With DFT-LDA, we obtain for Te_Se in a sheet of GeSe (1 out of 18) an electron affinity (EA) of 3.71 eV.
With r2SCAN meta-GGA, we obtain for Mo2CB [No. 166] a DOS within ~0.4 eV of E_F of 0.383 states/eV per atom.
Calculations on the (100) facet of t-ZrO2 (t_film = 5.4 Å) with WC yield an electron affinity (EA) of 2.24 eV. Measurements on ZrO2 (phase not stated) find an electron affinity of 2.07 eV.
Calculations on Al substituting for Zn in CdZnO2 [P3m1] (under -2.4% of biaxial strain in the (0001) plane (on the ordered crystal's own axes), 1 in 9) with DFT (PBEsol) yield an energy of substitution of -3.71 eV.
With PET-OMat-S (machine-learned potential), we obtain for the (100) surface of YFeNiSi2 [I-4m2] (5.8 Å film) a specific surface energy of 1.89 J m⁻².
Calculations on neutral Vac_Li (site 3 of 3) in Li7Mg [No. 187] (supercell of 48 atoms) with DFT (PBE) yield a DOS within ~0.4 eV of E_F of 0.458 states/eV per atom.
With HSE06@PBE, we obtain for a (0001) surface slab of Si3N4 (thickness ≈ 7 Å, Sb substituted for the outermost N) a theoretical lowest direct band-gap energy E_dir of 2.395 eV.
With vdW-DF, we obtain for Pb_In (next to 3 In and 11 Li) in Li5In4 [No. 164] (1 out of 16) (remark: doubtful: it includes the strain energy of another functional's geometry) an energy of substitution of 0.27 eV.
With PBE0@PBE, we obtain for the (100) surface of Cd2SeTe [Pmn21] (4.4 Å film) a theoretical E_gap of 3.65 eV.
With HSE06@PBE, we obtain for a two-dimensional structure of beta-InSe [No. 194] (2 monolayers) an ionization potential of 6.03 eV.
With DFT-LDA, we obtain for the (11-20) surface of Ti2CN [R-3m] (8.9 Å film) a DOS within ~0.2 eV of E_F of 0.441 states/eV per atom.
Calculations on the (001) facet of FeCo2 [No. 139] (t_film = 10.6 Å) with EAM (force field) yield a specific surface energy of 2.00 J m⁻².
Calculations on Sr2InAl7 [C222] with PET-OMat-S (machine-learned potential) yield a VRH shear modulus G of 21.95 GPa, a Hill Young's modulus E_H of 57.59 GPa and a Poisson's ratio (Voigt–Reuss–Hill average) of 0.312.
Calculations on the (100) surface of IrSbS [Pmn21] (5.8 Å film) with PET-MAD-S 1.6 (machine-learned potential) yield a specific surface energy of 1.56 J m⁻².
With PBE+D3(BJ), we obtain for TaNb3S8 [No. 10] a DOS within ~0.4 eV of E_F of 0.474 states/eV per atom.
With AM05, we obtain for the (11-20) facet of NaBiTe2 [No. 166] (t_film = 4.5 Å) (remark: doubtful: it includes the strain energy of another functional's geometry) a specific surface energy of 0.20 J m⁻².
With PBE+D3(BJ), we obtain for Pb_Ag (site 2 of 2) in 4H-Ag (1 out of 36) a DOS within ~0.4 eV of E_F of 0.257 states/eV per atom.
Calculations on the (10-10) surface of VNbC2 [R-3m] (3.6 Å film) with DFT (PBE) yield a specific surface energy of 2.58 J m⁻².
With DFT (PBE), we obtain for neutral Mn_Ti in MnTiO3-I (supercell of 40 atoms) a net spin magnetization integrated over the cell of 3 Bohr magnetons and a maximum local spin moment of 4.329 Bohr magnetons.
With DFT (PBE), we obtain for Si substituting for Sb in a sheet of Sb2Te3 (12.5% Si) (remark: doubtful) a net spin magnetization integrated over the cell of 0.326 Bohr magnetons and a maximum local spin moment of 0.031 Bohr magnetons.
Calculations on WMoS4 [No. 59] with r2SCAN+D3(BJ) yield an average volume per atom of 17.9 A^3/atom.
Calculations on As_Se in Sn2S3Se [No. 46] (1 out of 4) with PBE+D3 (remark: doubtful) yield a net spin magnetization integrated over the cell of 0.333 Bohr magnetons and a maximum local spin moment of 0.172 Bohr magnetons.
With PBE+D3(BJ), we obtain for BiSb3STe5 [No. 8] an average volume per atom of 30.5 A^3/atom.
With DFT (PBEsol), we obtain for the (10-10) facet of Ta2NbN3 [No. 190] (t_film = 4.5 Å) a WF of 4.42 eV.